Computed values

clean Si(001)-(2×1) under −3.0% biaxial strain, reaction PH3(g) → PH2* + H* (dissociative adsorption) at the two atoms of one dimer (bare Si and bare Si), 2.22 nm² supercell by rev-vdW-DF2//r2SCAN+rVV10 (remark: not checked against measurements) => ΔE_ads before reaction (negative if bound) -1.14 eV, reaction energy from separated reactants to product -2.08 eV
α-quartz SiO2(0001) with 9.7 geminal silanols per nm², etch step (*O)SiF3 + HCl(g) → *OH + SiClF3(g) (HCl breaking the last Si-O back bond; once the site has reacted with 1 HF), 1.44 nm² cell by ωB97M-V//r2SCAN+rVV10 with a CCSD(T) cluster correction (remark: not checked against measurements) => adsorption energy of the reactant in the initial state, negative when bound -0.20 eV, reaction energy from the separated reactants to the separated products 0.38 eV, reaction energy from the separated reactants to the adsorbed products, before desorption -0.04 eV, desorption energy of the product molecule 0.42 eV